Computed values

At the PBEsol on HSE06 geometries level, the Sn_Hf-W_Hf complex in baddeleyite-type hafnia (charge -1, spin 1/2, about C1 symmetry, nucleus: W with 7 O at 2.03 to 2.18 Å, part of the defect and with the most spin) (remark: transition-metal guests' couplings missed their lab check; this charge is never the stable one; may be spin-contaminated; the orbital term is left out, and may be large; the isotropic part lacks core polarization) shows an axial ¹⁸³W hyperfine coupling b (A∥ = a + 2b) of 14.8 MHz.
According to HSE06 on r2SCAN+rVV10 geometries, the SnSSe-on-ZrS2 bilayer, AbC BcA stacked, with the SnSSe layer ordered S-Sn-Se upward (atomic planes listed from the bottom, A/B/C for anions, layers strained to share one in-plane unit cell) (remark: not checked against measurements) has a calculated band gap of 1.56 eV.
At the DD-PBE0 on HSE06 geometries level, the C_Si-V_Si complex in 3C-silicon carbide (3C polytype, charge -1, spin 3/2, about Cs symmetry, nucleus: Si with 4 C at 1.83 to 1.94 Å, 3.51 Å from the atom with the most spin, mean of 2 alike) shows a net spin on the atom (in its Voronoi cell) of 0.008 electrons.
At the DFT-PBEsol level, anatase TiO2 co-doped with 1 Pb and 2 Ta on Ti sites per 16 formula units (most stable of the configurations tested, unstressed, P1 space group, axes in the ideal anatase setting with a ≤ b) (remark: the same calculation in r2SCAN+rVV10 missed its lab check; the cell is polar, so this may be a frozen ferroelectric's response) shows a soft-mode frequency along a of 195 cm-1, a soft-mode frequency along b of 140 cm-1, a soft-mode frequency along c of 256 cm-1, a soft-mode share of the ionic permittivity along a of 0.12, a soft-mode share of the ionic permittivity along b of 0.11 and a soft-mode share of the ionic permittivity along c of 0.14.
According to r2SCAN+rVV10, the band of the O-H stretch of hydrogen-bonded OH bonded to Si (the higher in wavenumber of 2 such; one mode per cell) at the reacting site after the step Al-O-H* + Hf(NMe2)4 → Al-O-Hf(NMe2)3* + HNMe2 (earlier: AlMe3 monomer binds at O-H and loses Me as CH4, then H2O replaces the grafted group's Me with OH, releasing CH4 (twice)) on Q³ α-cristobalite SiO2(101) surface (4.9 SiOH nm⁻²) (lateral cell size 1.6 nm²) (remark: such values missed their lab check in r2SCAN+rVV10; the product may have lower forms; rough for a hydrogen-bonded group) has an anharmonic wavenumber (Morse estimate) of 2866 cm-1.
According to rev-vdW-DF2, SiH4* → SiH3* + H* on F-precovered, Si-terminated tetragonal WSi2(112) (16.9 F/nm²) (simulation cell of 1.24 nm² in the surface plane) (remark: the layer has a lower arrangement that the search missed; the surface itself rearranges; the layer rearranges into a higher form than its reference, and a lower one may exist; may include a further rebuilding of the surface) has a Si-H distance in the transition state (breaking bond) of 2.12 Å, a magnitude of the transition state's imaginary frequency (rigid slab) of 708 cm-1, a net Bader charge on the adsorbate in the transition state of -0.11 e and a zero-point correction to the forward barrier of -0.02 eV.
At the HSE06 ΔSCF on r2SCAN geometries level, the O_As-Sn_Ga complex in zinc-blende gallium arsenide (charge 0, atom: O with 3 Ga at 2.00 Å, part of the defect) (remark: such values missed their lab check; one k-point can split like atoms by about 0.3 eV) shows a core-level O 1s binding-energy shift (relative to O on As's site at charge +1) of -0.59 eV.
According to LDA on r2SCAN+rVV10 geometries, Si substituting for Ga at the 180° domain wall on (11-20) in wurtzite GaN (armchair-oriented inversion boundary, net defect charge +1 e, 114 Å² of interface per defect) (remark: not checked against measurements; uncorrected for its images' field, which can attract the wall) has a binding energy to the wall (positive if they attract) of 0.124 eV and a size of its energy difference between the two domains of 0.000 eV.
At the DFT-r2SCAN level, Pt diffusion by exchange with a vacancy in Ti2AlN (space group P63/mmc, hexagonal) (substitutional on the Al site, paired with V_Al) (remark: not checked against measurements; activation energies built on it missed their lab check) shows a migration barrier (within the (001) plane) of 0.89 eV and a top of the highest hop in which the guest moves (above the lowest guest-vacancy pair) of 0.82 eV.
According to RPBE on r2SCAN geometries, the recoil ejection of Al(NH3) from the surface of mixed NH2/NH3-terminated AlN(0001), 3:1 NH2:NH3 over the top Al atoms (center-of-mass impulse on Al(NH3) along the outward normal, with its Al atom 2.54 Å below the highest atom and 3 Al-N bonds to the substrate, cell area 1.00 nm², T = 0 K) (remark: not checked against measurements) has a frozen-atom removal energy (to take neutral Al(NH3) far away with every atom frozen) of 12.12 eV.
According to DFT-PBEsol, the band of the Si-N stretch of NH2 bonded to Mo and Si (one mode per cell) at the reacting site after the step Mo(CO)6 → Mo(CO)5* + CO on β-Si3N4(0001) with 6.0 NH2 and 6.0 NH per nm² (1.5 nm² cell) (remark: the product may have lower forms) has a mean length of the stretching bonds of 1.778 Å.
At the rev-vdW-DF2 level, the reaction CH3NCH* → CH3N* + CH* on Al-terminated Ni2Al3(10-11) (remark: this method missed its lab check) shows an activation barrier from the adsorbed reactant of 1.54 eV.
At the DFT-HSE06 level, N on O's site next to interstitial H in cubic Y2O3 (space group Ia-3) (charge +1, spin 1/2, about C1 symmetry, nucleus: N with 1 H at 1.04 Å and 4 Y at 2.40 to 2.60 Å, part of the defect and with the most spin) (remark: this charge is never the stable one; the sign means little, as η is near 1) shows a quadrupole coupling eQVzz/h of ¹⁴N of 4.92 MHz and a field-gradient asymmetry η of 0.95.
According to ωB97M-V/C-PCM//B3LYP-D4, the SiF3-Si(SiH3)2GeH3/OH⁻ etch reaction (SiGe cluster model, Si-Si bond breaking, aqueous) (microsolvated by 3 extra waters, 1 mol/L etchant, associative route) (remark: this method missed its lab check) has a Gibbs energy of the first intermediate relative to the separated reactants (adduct, 25 °C) of -76.7 kJ/mol, a Gibbs energy of the second transition state relative to the separated reactants (Si-O forms, 25 °C) of -48.9 kJ/mol, a Gibbs energy of the second intermediate relative to the separated reactants (adduct, 25 °C) of -47.8 kJ/mol, a Gibbs energy of the third transition state relative to the separated reactants (Si-Si breaks, 25 °C) of -27.9 kJ/mol, a Gibbs energy of the third intermediate relative to the separated reactants (with the bond broken and a new group on the center, 25 °C) of -61.3 kJ/mol and a Gibbs energy of the fourth transition state relative to the separated reactants (H transfer, 25 °C) of -50.4 kJ/mol.
At the DFT-HSE06 level, arsenic vacancy near the Al2O3/In0.5Ga0.5As(110) interface (distance into In0.5Ga0.5As from interface 1 of 5.0 Å, interface 1 being the upper (110) face of In0.5Ga0.5As against Al2O3, neighbours 2 Ga + 2 In) (remark: one site in one model; one charge is only metastable; includes a wider rearrangement of the stack; not converged with the cell's size; this method missed its lab check; includes rebonding) shows a mass-weighted displacement ΔQ between the charge states (-1/-3) of 20.3 amu^½ Å.
At the RPBE//r2SCAN+rVV10 level, the etch step *Ru + *Br → RuBr(g) (the Ru is an adatom, and takes Br from the terrace) on Ru(10-10) with 1.1 Br/nm² on the terrace (lateral cell area of 0.92 nm²) (remark: not checked against measurements; another form of the site takes a further ligand with no barrier; its electronic state is in doubt; r2SCAN+rVV10's magnetism here may be an artefact) shows an activation barrier of 0.38 eV and a reverse barrier (from the adsorbed products) of 0.41 eV.
At the r2SCAN+rVV10 level, V_O near the a-Al2O3/1L-WSe2 interface (at a depth of 2.1 Å in amorphous Al2O3 from interface 2, 3-fold coordinated by Al) (remark: one site in one model; one charge is only metastable; not converged with the cell's size; a lower structure may be missing; the same calculation in HSE06 missed its lab check) shows a transition level above valence band of monolayer WSe2 (+2/0) of -0.17 eV.
According to PBEsol on HSE06 geometries, the point defect Ni_i in alpha-aluminum oxide (charge +3, spin 1/2, about Ci symmetry, nucleus: O with 1 Ni at 1.85 Å and 4 Al at 1.91 to 2.17 Å, 1.85 Å from the atom with the most spin, mean of 2 alike) has an isotropic ¹⁷O hyperfine coupling a of -10.3 MHz, an axial ¹⁷O hyperfine coupling b (A∥ = a + 2b) of -3.33 MHz, a quadrupole coupling eQVzz/h of ¹⁷O of -4.73 MHz and a net spin on the atom (in its Voronoi cell) of 0.011 electrons.
At the DFT (LDA) level, a perovskite SrZrO3 supercell of 8 formula units with 2 Zr replaced by Ta and 1 Sr removed (stress-free P1 cell, most stable ordering found, pseudocubic frame with a ≤ b ≤ c) (remark: the same calculation in r2SCAN+rVV10 missed its lab check; the cell is polar, so this may be a frozen ferroelectric's response) shows a soft-mode frequency along a of 212 cm-1, a soft-mode frequency along b of 218 cm-1, a soft-mode frequency along c of 213 cm-1, a soft-mode share of the ionic permittivity along a of 0.24, a soft-mode share of the ionic permittivity along b of 0.12 and a soft-mode share of the ionic permittivity along c of 0.13.
According to rev-vdW-DF2, the surface reaction CH3C(CH)NCCHN_ads → CH2C(CH)NCCHN_ads + H_ads on CoSi2(110), Co/Si termination (remark: this method missed its lab check) has an activation barrier from the adsorbed reactant of 0.89 eV.
According to rev-vdW-DF2 on r2SCAN+rVV10 geometries, one triplet O2 molecule in TiSi2O6 glass (energetically preferred site in one glass model, centered 2.61 Å from the nearest atom of the unperturbed network, closest approach O–Ti at 2.57 Å) (remark: not checked against measurements; a learned potential made the glass; the search can miss sites where the gas takes an electron or reacts) has a solution energy (from the free gas, negative if bound) of -0.11 eV.
According to r2SCAN+rVV10, the band of the bend of OH bonded to Si (4 modes per cell) at the reacting site after the step O-H* + SiMe3(NMe2) → O-SiMe3* + HNMe2 on fully OH-passivated Si(111) (one group on each first-layer atom) (lateral cell size 1.2 nm²) (remark: an idealized termination; the product may have lower forms) has a harmonic wavenumber of the band's lowest mode of 901 cm-1 and a harmonic wavenumber of the band's highest mode of 937 cm-1.
According to HSE06 on r2SCAN geometries, an In atom (bonded to 5 O; to 6 O without the defect; 3.73 Å from the defect) at an O vacancy (charge 0; the missing O was bonded to 1 Ga and 3 Zn; nearest metals Zn at 1.4 Å, Ga at 1.6 Å, Zn at 2.4 Å, Zn at 2.6 Å and Zn at 3.3 Å) in amorphous In-Ga-Zn oxide (In:Ga:Zn = 1:3:6) (remark: such values missed their lab check, which had only other elements; a learned potential made the glass; includes a lasting rearrangement of the glass; the sign means little, as η is near 1) has a quadrupole coupling C_Q of ¹¹⁵In of -213 MHz.
At the transition-state theory with Eckart tunneling on PW6B95-D3(BJ)//ωB97X-D3(BJ) level, the gas-phase insertion MoH2(EtCp)2 + SiH2 → MoH(EtCp)2(SiH3) (remark: the same calculation in ωB97M-V missed its lab check on rates; in ωB97M-V at 300 °C it's limited by collisions, so only an upper bound; overstated, as the saddle lies below the reactants; may be far slower at low pressure) shows a log10 of the rate constant in cm³ molecule⁻¹ s⁻¹ (100 °C, high-pressure limit) of -9.4, a log10 of the rate constant in cm³ molecule⁻¹ s⁻¹ (200 °C, high-pressure limit) of -9.3, a log10 of the rate constant in cm³ molecule⁻¹ s⁻¹ (300 °C, high-pressure limit) of -9.3 and a log10 of the rate constant in cm³ molecule⁻¹ s⁻¹ (400 °C, high-pressure limit) of -9.2.